compound & symmetry & system & theory & result & measured \\
\hline
SrRhCoP2 & I-4m2 & - & SevenNet-0 (machine-learned potential) & V/N 18 Å3/atom & - \\
Ba₂PtCuN & No. 123 & - & r²SCAN & density of states within about 0.2 eV of the Fermi energy 0.366 states/eV per atom & - \\
Mg₃Sb₂ & No. 164 & under uniaxial strain of +0.5% in the [0001] direction & r²SCAN & lattice parameter along the a axis 4.563 Å; lattice constant c 7.281 Å; volumetric mass density 4.002 g/cm³; nearest-neighbor distance averaged over all atoms 2.880 Å; shortest Sb–X distance (X in the first shell) 2.821 Å; longest Sb bond length in the first coordination shell 3.116 Å & unstrained Mg3Sb2 (D5_2, P-3m1): a = 4.573, c = 7.229 Å; unstrained Mg3Sb2 (α, P-3m1): density = 4.088 g/cm³ \\
KLaSi2O6 & Fm-3m & - & MACE-MPA-0 (machine-learned potential) & softest optical mode frequency at q = 0 (negative if unstable) 181.4 1/cm & - \\